First-principles data

PtTe₄Y₅ (110) (I4/mmm), 8.9 Å thick film; BEEF-vdW (remark: doubtful: it includes the strain energy of another functional's geometry); surface energy: 0.5 J/m²
PdNb2S3Se3 (Cm), sheet, 1 layer; rev-vdW-DF2; formation energy: -0.8 eV per atom
BaCu₂Ni (11-20) (R3m), 8.3 Å thick film; DFT-HSE06; work function: 2.6 eV
NiPtRhW (100) (I-4m2), 9.5 Å thick film; rev-vdW-DF2; density of states within about 0.2 eV of the Fermi level: 1.023 states/eV per atom
As2Te5 (C2/m), neutral As vacancy, 35-atom cell; vdW-DF; density of states within about 0.4 eV of the Fermi level: 0.336 states/eV per atom
GeS₂SiY₄ (I-4m2), P_Ge center, 1 of 4 replaced; SOGGA (remark: doubtful: it includes the strain energy of another functional's geometry); substitution energy: -1.8 eV
PdIn (Pm-3m), Nb substituting for In, 1 in 16; DFT-HSE06; substitution energy: 1.7 eV
Ru4Ta3NbC6 (P1); DFT-HSE06; formation energy: -0.2 eV per atom